Formula  Space group  Case  Theory  Result
IrCuAl2  Fm-3m  -  HSE  density of states within about 0.2 eV of the Fermi energy 0.291 states/eV per atom; average Fermi velocity 10.12 10⁵ m/s; G_Hill 57.48 GPa; Hill Young's modulus EH 156.1 GPa; elastic stiffness coefficient c11 209.9 GPa; elastic stiffness coefficient c12 169.2 GPa
Mn  R-3m  at 10 GPa  GGA-PBEsol  density of states within about 0.2 eV of the Fermi energy 1.333 states/eV per atom; average Fermi velocity 3.060 10⁵ m/s
Ba2TiSnO6  Fm-3m  -  HSE  crystal density 6.726 g cm⁻³; mean nearest-neighbour distance 2.162 angstrom; unit cell dimension a 8.096 angstrom; average distance from Sn to its 6 nearest neighbors 2.073 angstrom; average distance from Ti to its 6 nearest neighbors 1.974 angstrom
orthorhombic CrNi₅  Cmmm, orthorhombic  -  MGGAC  density of states within about 0.2 eV of the Fermi energy 0.849 states/eV per atom; spin polarization ratio near the Fermi energy 3.95 %; maximum site-projected spin moment 2.482 μ_B
orthorhombic Pb₂HfTiO₆  Imm2, orthorhombic  -  PBEsol+U  me* 0.37 m_e
monoclinic Ca₄I₅Cl₃  Cm, monoclinic  -  DD-RSH-CAM  theoretical band gap 6.6 eV
Ba2HfO4  I4/mmm  -  GGA-PBEsol  static εr 36
tetragonal CuAg₂Sn  I4/mmm, tetragonal  -  PET-MAD-S 1.6 (machine-learned potential)  volume per atom 17 Å³ per atom